Calculated properties

When Cu2AlGaO4 (P-3m1) (1 + 1 superlattice) is calculated with PBEsol, the static relative permittivity is 10.0. When aluminum niobate (F-43m) is calculated with BLYP (remark: without LO-TO splitting), the maximum zone-center phonon frequency (no LO-TO splitting) is 996 cm^-1. When AsAuBa2 (Fm-3m) is calculated with PBEsol (remark: without LO-TO splitting), the maximum zone-center phonon frequency (no LO-TO splitting) is 107 cm^-1. When S2TeZn3 (I-4m2) is calculated with LDA, the electron effective mass m* is 0.12 m₀. When PtTiY (P4/nmm) is calculated with PBEsol, the ρλ figure of merit for basal-plane transport is 11.55 10⁻¹⁶ Ω m², the c-axis resistivity scaling figure of merit (ρ_0λ) is 15.18 10⁻¹⁶ Ω m², the isotropic Poisson ratio (VRH) is 0.364, the longitudinal sound velocity v_l (polycrystalline) is 4.244 km/s, the transverse elastic wave velocity in the polycrystal is 1.964 km/s and the Debye temperature from elastic constants is 238.8 K. We ran PBEsol on FLi2O2Rh (P-3m1) and found that its calculated smallest valence-to-conduction band gap at the same k-point is 1.673 eV. When GeLi2PbS2Se2 (Fmm2) is calculated with HSE06, the highest Γ-point phonon frequency of the simulation cell is 393.8 cm^-1 and the enthalpy of mixing ΔH_mix from the I-42m end members Li2PbGeSe4 and Li2PbGeS4 is 6.051 meV atom⁻¹. When PtRh2Ru (P4/mmm) is calculated with MACE-MPA-0 (machine-learned potential), the C44 is 165.5 GPa, the isotropic Poisson ratio (VRH) is 0.291, the longitudinal sound velocity v_l (polycrystalline) is 5.761 km/s, the transverse elastic wave velocity in the polycrystal is 3.127 km/s and the Debye temperature from elastic constants is 426.9 K. We ran HSE06 on tetragonal calcium tungstate (sheared by +3.38% between the [110] and [001] axes) and found that its calculated VBM–CBM gap is 5.82 eV. We ran r2SCAN on CoPtW (Imm2) (+2% [010] uniaxial strain, lateral dimensions fixed) and found that its avg. NN distance r_NN is 2.634 Å, its shortest Pt–neighbor distance in the first coordination shell is 2.641 Å and its first-shell Pt bond distance (max.) is 2.737 Å. We ran r2SCAN on Ag2Cu3Ta (P4mm) (P = 16 GPa) and found that its mean density of states in a window of roughly ±0.2 eV centred on E_F is 0.465 states/eV per atom. We ran PET-MAD-S 1.6 (machine-learned potential) on Al4NP2Sb (P-4m2) and found that its mean atomic volume is 19.2 Å^3/atom.